Simulation summary

crystal	space group	case	method	result
U2RhMg8	P4/mmm	-	DFT-LDA	average DOS within approximately ±0.4 eV of the Fermi level 1.982 states/eV per atom; spin polarization near E_F 59.67 %; highest spin magnetic moment among all atomic sites 2.554 Bohr magnetons
tetragonal LaPbRu	P4/nmm	-	GGA-PBEsol	E_f -0.3 eV/atom
tetragonal PbZr	I4₁/amd	-	PET-OMat-S (machine-learned potential)	volume 24 A^3/atom
Mg12Ag2AlGa	Cmmm	+1% biaxial strain in the (001) plane	GGA-PBEsol	average DOS within approximately ±0.4 eV of the Fermi level 0.383 states/eV per atom; strain energy 0.409 meV per atom; average in-plane stress (σ_xx + σ_yy)/2 (tensile > 0) 0.274 GPa